Q: What does r2SCAN meta-GGA give for Al2S3 in Cc?
A: The ion-clamped dielectric constant (r²SCAN) is 4.48.